Calculated properties

HSE run on vacant O site near the junction of SiO2 with the (110) surface of Si, 2-coordinated site (all Si) in amorphous SiO2, 0.2 Å away from interface 1 (remark: one site in one model; one charge is only metastable; not converged with the cell's size; this method missed its lab check) finished: unrelaxed charge transition level (+2 → +1, initial-state geometry) with respect to the valence band top of Si = 0.13 eV, E_relax after vertical transition (+2 → +1) = 0.22 eV, ΔQ (+2/+1) = 2.2 amu^½ Å
HSE run on H_i close to the Si(001)–Si4O5N2 boundary, 2.4 Å into the Si from interface 1, bonded to 2 Si at charge +1, bonded to 1 Si at charge -1 (remark: one site in one model; a metastable level; its depth differs with its charge; this method missed its lab check; includes rebonding) finished: unrelaxed charge transition level (0 → +1, initial-state geometry) with respect to the valence band top of Si = 0.85 eV, E_relax after vertical transition (0 → +1) = 0.17 eV, ΔQ (+1/0) = 5.1 amu^½ Å
HSE run on silicon dangling bond with two Si neighbors and one O neighbor, near the interface between Si(001) and HfSiO4, bottom interface Si(001)/HfSiO4, no. 2, 0.6 Å on the Si side (remark: one site in one model; one charge is only metastable; a nearby site is lower; a lower state of another sort isn't counted; this method failed its lab check) finished: unrelaxed charge transition level (-1 → 0, initial-state geometry) with respect to the valence band top of Si = 0.58 eV, E_relax after vertical transition (-1 → 0) = 0.57 eV, ΔQ (0/-1) = 3.8 amu^½ Å
HSE run on Si vacancy near the Si3N4/Si(001) interface, 3.8 Å from interface 2 into the Si, bonded to 4 Si atoms (remark: one site in one model; one charge is only metastable; includes a wider rearrangement of the stack; not converged with the cell's size; this method missed its lab check) finished: unrelaxed charge transition level (+1 → 0, initial-state geometry) with respect to the valence band top of Si = 0.16 eV, E_relax after vertical transition (+1 → 0) = 0.20 eV, ΔQ (+1/0) = 3.3 amu^½ Å
HSE run on vacant O site near the junction of HfO2 with the (001) surface of Si, 1.0 Å into the amorphous HfO2 from interface 2, the lower (001) face of Si against HfO2, at a site bonded to 1 Hf + 1 Si (remark: one site in one model; one charge is only metastable; a lower structure may be missing; this method missed its lab check) finished: unrelaxed charge transition level (+2 → +1, initial-state geometry) with respect to the valence band top of Si = 0.61 eV, E_relax after vertical transition (+2 → +1) = 0.64 eV, ΔQ (+2/+1) = 5.0 amu^½ Å